DFT results

Calculations on RhPCl2 (P3m1, trigonal) with vdW-DF2 yield a calculated lowest direct band-gap energy E_dir of 1.690 eV.
Calculations on ordered In0.6Ga0.4As0.4Sb0.6 (I-4m2, tetragonal) with hybrid DFT (HSE06) yield a calculated lowest direct band-gap energy E_dir of 0.211 eV.
Calculations on NiAu5Cu6 (Cmmm) with DFT (PBEsol) yield a volume per atom of 14 Å^3/atom.
Calculations on a neutral oxygen monovacancy (next to 1 Ca, 1 Mg and 2 Sc) in CaMgSc4O8 (R3m, rhombohedral) (28-atom cell) with DFT (r2SCAN) yield a mean outward displacement of first-shell atoms from the defect site of 0.018 Å and a maximum host-atom displacement of 0.062 Å.
Calculations on a freestanding sheet of Nb3S4 (P-3m1, trigonal) (2 layers) with r2SCAN+D3(BJ) yield a mean nearest-neighbor separation of 2.484 Å, a thickness between the outermost atoms of 22.43 Å and an average interlayer spacing of 12.68 Å.
With optB88-vdW, we obtain for Tl4Br3At (Cmmm) a calculated widest gap in the density of states around E_F of 1.844 eV and a calculated energy of the lowest unoccupied state relative to the highest occupied state of 1.844 eV.
Calculations on Zn3SSe2 (I-4m2, tetragonal) with DFT (r2SCAN) yield a formation energy of -0.9 eV per atom.
With hybrid DFT (HSE06), we obtain for neutral zinc on the tellurium site (site 3 of 3) in ordered Cd0.875Zn0.125Se0.625Te0.375 (Pm, monoclinic) (32-atom cell) a calculated widest gap in the density of states around E_F of 0.621 eV and a calculated energy of the lowest unoccupied state relative to the highest occupied state of 0.621 eV.
With DFT (r2SCAN), we obtain for Sc3PdO (Cmcm) a cell parameter a of 3.336 Å, a cell parameter along the b axis of 11.58 Å, a length of lattice vector c of 8.560 Å, a theoretical density of 5.169 g/cc, a mean nearest-neighbor separation of 2.353 Å and a separation of the closest pair of atoms of 2.225 Å.
Calculations on substitutional copper on the magnesium site in CaMgTi2O6 (R3, rhombohedral) (1 in 4) with DFT (r2SCAN) yield a total spin magnetic moment of the cell of 1 μ_B and a highest spin moment of any atom of 0.668 μ_B.
With DFT (r2SCAN), we obtain for substitutional manganese on the cobalt site (site 1 of 2) in MgCo (Fd-3m, cubic) (1 in 12) (remark: doubtful) a total spin magnetic moment of the cell of 20.36 μ_B.
Calculations on the (010) surface of K2HgSeTe (P21/m) (9.1 Å film) with DFT (r2SCAN) yield a surface energy σ of 0.3 J m-2.